DFT results

Crystal	System	Method	Remark	Average distance from Mg to its bonded neighbors [Å]	d_min of Mg bonds [Å]	Effective coordination number (ECN) of magnesium	Maximum displacement of magnesium atoms from their ideal sites [Å]	Average distance from Li to its bonded neighbors [Å]	d_min of Li bonds [Å]
(Nb, Li)-codoped rock-salt MgO (2 Nb and 6 Li replacing Mg, 16 formula units)	lowest arrangement found, stress-free, space group Fmmm	r²SCAN+rVV10	not checked against measurements	2.082	2.012	5.9	0.10	2.100	1.997